Compound	Case	Method	Remark	Result
gaseous Hf(NMe2)3(OAc)	name: (acetato)tris(dimethylamido)hafnium	ωB97X-D3(BJ)	-	zero-point vibrational energy (ZPVE) 8.101 eV
a-In–Ga–Zn–O with cation ratio In:Ga:Zn = 10:1:1	In atom (bonded to 5 O; 3.65 Å from the defect) at an O vacancy (charge 0; the missing O was bonded to 2 In, 1 Ga and 1 Zn; nearest metals In at 1.4 Å, Ga at 1.7 Å, In at 2.5 Å, Zn at 2.6 Å and In at 3.5 Å)	r²SCAN	such values missed their lab check, which had only other elements; a learned potential made the glass	¹¹⁵In quadrupolar coupling constant C_Q 192 MHz; ηQ 0.56
Rh(CH2CHCH) adsorbed on Rh(100)	-	r2SCAN+rVV10//rev-vdW-DF2	the same calculation in rev-vdW-DF2 missed its lab check	formation energy, ΔE_form, using solid Rh, CH4 gas and H2 gas as references 2.99 eV
the gas-phase ion-pair formation e⁻ + BF3(py) → BF3⁻ + pyridine⁺ + e⁻	py: pyridine	CCSD(T)//ωB97X-D3(BJ)	not checked against measurements	thermochemical reaction threshold ΔE(0 K) 10.83 eV
CFO on Pt(111)	-	rev-vdW-DF2	-	sum of net atomic Bader charges over the adsorbate -0.20 e; work function change upon adsorption at one adsorbate per 1.29 nm² 0.32 eV; ω_max of the adsorbate (harmonic) 1735 cm^-1
Mn6 cluster adsorbed on clean GaAs(110)	minimum-energy configuration found, non-reacted with the surface	HSE06+D3(BJ)//r2SCAN+rVV10	the same calculation in r2SCAN+rVV10 missed its lab check; a larger cell may hold a lower, longer shape; rests on an intact structure that is metastable against reacting with the surface; its magnetic state differs between methods; the flat form isn't level	per-atom dissociation energy of the supported cluster into isolated adatoms 0.18 eV; average binding energy per atom of the supported cluster, free-atom reference (positive = bound) 2.27 eV
(Y, W) co-doped monoclinic Hf0.5Zr0.5O2 (P21/c) with 12.5% Y and 6.25% W on the cation sites	cell and ions relaxed to zero stress, single Hf13Zr13Y4W2O64 SQS cell	HSE06 on r2SCAN+rVV10 geometries	not checked against measurements	theoretical energy gap (counting any defect levels) 3.83 eV
the gas-phase reaction Ru(C2H5)Cp(CO)2 + Si(NH2)(OSiH3)3 → Ru(NHSi(OSiH3)3)Cp(CO)2 + C2H6	second reactant: a molecular model of an amino group on oxide; surface modeled: silicon oxynitride	ωB97M-V//ωB97X-D3(BJ)	not checked against measurements	H(TS) − ΣH(isolated starting reactants) at 298 K for step 2 of 3 on the singlet path 78.9 kJ mol⁻¹